First-principles data

MACE-MPA-0 (machine-learned potential) run on MnSnN₂ [C2/m], ε_biax = +1.6% in the (010) plane finished: strain energy Es = 3.272 meV atom⁻¹, mean in-plane stress σ∥ (positive = tensile) = 2.705 GPa
PET-OMAD-S (machine-learned potential) run on Cu2PdSn [P21/m], +0.5% biaxial strain in the (001) plane finished: strain energy Es = 0.340 meV atom⁻¹, mean in-plane stress σ∥ (positive = tensile) = 0.764 GPa